Calculated properties

gallium mononitride (GaN), interstitial Mo, defect charge +2, total spin 1, approximate point group Cs | PBEsol on HSE06 geometries | net spin on all the Ga atoms 0.17 electrons | net spin on all the Mo atoms 1.33 electrons | net spin on all the N atoms 0.50 electrons